Compound  Symmetry  Theory  Magnetic moment [μB per atom]
Sc2Mo  P4/nmm  r2SCAN  0.21
CuMnO$_{3}$F  Imma  r²SCAN+U  0.00
AuTc(PO$_{4}$)$_{2}$  P$\bar{1}$  r2SCAN  0.17
K$_{2}$CrI$_{4}$  I4/mmm  r²SCAN+U+rVV10  0.57